Computed values

Compound  Space group  System  Theory  Result  measured
Cs₄Si₃Se₃  Fmm2  -  r2SCAN  density 3.698 g/cm³; mean distance to the nearest neighbour 2.876 Å; lattice constant a 8.812 Å; lattice constant b 10.79 Å; lattice constant c 16.10 Å; mean distance from the Se site to its first shell of neighbours 2.431 Å  -
SnHfSe₄  Cmmm  -  PBE  density 6.167 g/cm³; mean distance to the nearest neighbour 2.668 Å; lattice constant a 9.004 Å; lattice constant b 9.208 Å; lattice constant c 3.982 Å; mean distance from the Se site to its 3 nearest neighbours 2.704 Å  -
SnAl₂Sc₂  P4/mbm  -  PBE  density 4.173 g/cm³; mean distance to the nearest neighbour 2.735 Å; lattice constant a 7.059 Å; lattice constant c 4.194 Å; mean distance from the Al site to its 9 nearest neighbours 2.871 Å  -
spinel cadmium indate  Fd3̄m  +0.8% biaxial strain in the (001) plane  PBE  density 6.602 g/cm³; mean distance to the nearest neighbour 2.215 Å; shortest distance from O to its first shell of neighbours 2.211 Å; longest distance from O to its first shell of neighbours 2.239 Å; strain normal to the (001) plane -1.042 %  unstrained CdIn2O4 (spinel, Fd-3m): density = 6.92 g/cm³ (powder)
CdTiO2Se  P4/mmm  -  PBEsol  density 5.824 g/cm³; mean distance to the nearest neighbour 2.214 Å; lattice constant a 3.804 Å; lattice constant c 5.345 Å; mean distance from the Se site to its 6 nearest neighbours 2.684 Å  -
ordered NiAs₀.₅Sb₀.₅  Cm  -  PBEsol  density 8.494 g/cm³; mean distance to the nearest neighbour 2.403 Å; lattice constant a 6.468 Å; lattice constant b 11.26 Å; lattice constant c 5.060 Å; β of the conventional cell 90.69 °  -
copper antimony disulfide  C2/m  -  PBE  density 5.357 g/cm³; mean distance to the nearest neighbour 2.563 Å; lattice constant a 6.827 Å; lattice constant b 3.768 Å; lattice constant c 6.548 Å; β of the conventional cell 113.4 °  CuSbS2 (chalcostibite, Pnma): density = 4.95 g/cm³ (natural mineral)
Ge₁₁Sn  Cm  -  r2SCAN  density 5.331 g/cm³; mean distance to the nearest neighbour 2.469 Å; lattice constant a 17.73 Å; lattice constant b 4.068 Å; lattice constant c 8.143 Å; β of the conventional cell 103.3 °  -
Mo₂Ta₂SeTe₇  P3m1  -  rev-vdW-DF2  density 8.274 g/cm³; mean distance to the nearest neighbour 2.735 Å; lattice constant a 3.575 Å; lattice constant c 27.67 Å; mean distance from the Ta site to its 6 nearest neighbours 2.748 Å  -
LiFeS2  C2/m  -  PBEsol  density 3.831 g/cm³; mean distance to the nearest neighbour 2.334 Å; lattice constant a 5.837 Å; lattice constant b 3.381 Å; lattice constant c 5.575 Å; β of the conventional cell 90.10 °  -
BaHg  Pm-3m  +2% biaxial strain in the (001) plane  PBE  density 7.312 g/cm³; mean distance to the nearest neighbour 3.681 Å; shortest distance from Hg to its first shell of neighbours 3.681 Å; longest distance from Hg to its first shell of neighbours 3.681 Å; strain normal to the (001) plane -1.234 %  -
A15 CoV₃  -  -  PBE  density 7.021 g/cm³; mean distance to the nearest neighbour 2.391 Å; lattice constant a 4.644 Å; mean distance from the Co site to its 12 nearest neighbours 2.596 Å  a = 4.675 Å (cubic)
titanium orthosilicate  Cmmm  -  PBE  density 4.143 g/cm³; mean distance to the nearest neighbour 1.840 Å; lattice constant a 6.294 Å; lattice constant b 6.360 Å; lattice constant c 2.802 Å; mean distance from the Ti site to its 6 nearest neighbours 1.956 Å  -
Sn₂CdBaO₆  R3  -  PBE  density 6.428 g/cm³; mean distance to the nearest neighbour 2.169 Å; lattice constant a 5.683 Å; lattice constant c 16.16 Å; mean distance from the Ba site to its 6 nearest neighbours 2.721 Å  -
Ti₂MoZrSi₄  Pmmm  -  PBEsol  density 5.455 g/cm³; mean distance to the nearest neighbour 2.575 Å; lattice constant a 3.581 Å; lattice constant b 4.457 Å; lattice constant c 7.538 Å; mean distance from the Mo site to its 12 nearest neighbours 2.824 Å  -
SbB₃N₄  Imm2  at 3 GPa  rVV10  density 3.501 g/cm³; mean distance to the nearest neighbour 1.482 Å; mean distance from the Sb site to its 3 nearest neighbours 2.252 Å  -
cubic perovskite lead hafnate  -  started as Pmmm  PBE  density 10.06 g/cm³; mean distance to the nearest neighbour 2.248 Å; lattice constant a 4.153 Å; shortest distance from Pb to another atom 2.936 Å  -
Al₃Ru₃Ta₂  Pmmm  -  PBE  density 10.19 g/cm³; mean distance to the nearest neighbour 2.664 Å; lattice constant a 3.097 Å; lattice constant b 4.385 Å; lattice constant c 8.950 Å; mean distance from the Al site to its 12 nearest neighbours 2.843 Å  -
germanium selenide  P6₃mc  -  PBEsol  density 4.635 g/cm³; mean distance to the nearest neighbour 2.620 Å; lattice constant a 4.699 Å; lattice constant c 5.681 Å; shortest distance from Ge to another atom 2.620 Å  GeSe (orthorhombic, Pnma): density = 5.6 g/cm³ (298 K)
cubic potassium tantalate  -  +1% biaxial strain in the (001) plane  PBE  density 6.697 g/cm³; mean distance to the nearest neighbour 2.188 Å; shortest distance from Ta to its first shell of neighbours 2.007 Å; longest distance from Ta to its first shell of neighbours 2.034 Å; strain normal to the (001) plane -0.352 %  unstrained KTaO3 (cubic, Pm-3m): density = 7.015 g/cm³ (single crystal)
γ′-tetracobalt nitride  -  spins alternating (111) planes  PBEsol  density 8.541 g/cm³; mean distance to the nearest neighbour 1.973 Å  -
AlGaP2  P-4m2  -  PBE  density 3.157 g/cm³; mean distance to the nearest neighbour 2.382 Å; lattice constant a 3.896 Å; lattice constant c 5.499 Å; mean distance from the Al site to its 4 nearest neighbours 2.380 Å  -
gold  -  -  PBE  density 17.98 g/cm³; mean distance to the nearest neighbour 2.952 Å; lattice constant a 4.175 Å; mean distance from the Au site to its 12 nearest neighbours 2.952 Å  density = 19.32 g/cm³ (cast), a = 4.07 Å (face-centered cubic, 293 K, printed as angstrom, possibly old kX scale)
molybdenum  -  -  PBE  density 10.10 g/cm³; mean distance to the nearest neighbour 2.736 Å; lattice constant a 3.159 Å; mean distance from the Mo site to its 8 nearest neighbours 2.736 Å  density = 10.2 g/cm³ (cubic), a = 3.15 Å
WZr₃Ge₃Si₅  P2  -  r2SCAN  density 6.950 g/cm³; mean distance to the nearest neighbour 2.633 Å; lattice constant a 5.039 Å; lattice constant b 8.679 Å; lattice constant c 5.118 Å; β of the conventional cell 119.4 °  -
SnSc₂BaO₆  R32  -  PBEsol  density 5.529 g/cm³; mean distance to the nearest neighbour 2.050 Å; lattice constant a 5.670 Å; lattice constant c 14.30 Å; mean distance from the Sc site to its 6 nearest neighbours 2.120 Å  -
MgCuHBr₂  P2/m  -  PBEsol  density 4.261 g/cm³; mean distance to the nearest neighbour 2.249 Å; lattice constant a 3.668 Å; lattice constant b 3.698 Å; lattice constant c 7.269 Å; β of the conventional cell 100.6 °  -
molybdenum phosphide  F4̄3m  -  PBEsol  density 5.468 g/cm³; mean distance to the nearest neighbour 2.322 Å; lattice constant a 5.362 Å; shortest distance from Mo to another atom 2.322 Å  MoP (hexagonal, P-6m2): density = 7.34 g/cm³ (298 K)
bcc titanium  -  -  PBEsol  density 4.836 g/cm³; mean distance to the nearest neighbour 2.774 Å; lattice constant a 3.203 Å; mean distance from the Ti site to its 8 nearest neighbours 2.774 Å  density = 4.35 g/cm³ (β, bcc, high-temperature phase), a = 3.307 Å (β (bcc), above 900 °C)
Mg4CdCuO6  P2/m  -  LDA  density 5.240 g/cm³; mean distance to the nearest neighbour 2.042 Å; lattice constant a 5.261 Å; lattice constant b 2.960 Å; lattice constant c 7.540 Å; β of the conventional cell 94.78 °  -
antiperovskite RhFe₃N  Pm3̄m  +0.5% biaxial strain in the (001) plane  PBE  density 8.244 g/cm³; mean distance to the nearest neighbour 2.084 Å; shortest distance from Fe to its first shell of neighbours 1.916 Å; longest distance from Fe to its first shell of neighbours 1.933 Å; strain normal to the (001) plane -0.396 %  -
AlBiSc₂O₆  Cm  -  PBEsol  density 6.027 g/cm³; mean distance to the nearest neighbour 2.019 Å; lattice constant a 11.44 Å; lattice constant b 3.130 Å; lattice constant c 6.521 Å; β of the conventional cell 95.05 °  -